Computed values

DFT (r2SCAN) run on CuAu-I ordered InGaAs2 (P-4m2), vacancy of In next to interstitial H, In and Ga in alternate (001) planes (the real alloy is mostly random), charge -2, Cs symmetry finished: length of the H–As bond at the defect center in a supercell of 64 lattice sites with single-k-point sampling = 1.511 angstrom, net μ_spin = 0 μ_B